Calculated properties

1. SnO2 (P42/mnm) with Ce on 3.12% of the Sn sites (8.6×10²⁰ cm⁻³), periodic array of neutral dopants, at the undoped r2SCAN lattice, no spin-orbit coupling: LAK on r²SCAN geometries (remark: not checked against measurements) mean energy of the lowest Ce f level in the conduction band (above the valence band edge) 2.46 eV, bottom of the lowest Ce f level in the conduction band (above the valence band edge) 2.46 eV, top of the lowest Ce f level in the conduction band (above the valence band edge) 2.46 eV, filling of the lowest Ce f level in the conduction band 0.0 %, share on Ce of the lowest Ce f level in the conduction band 100 %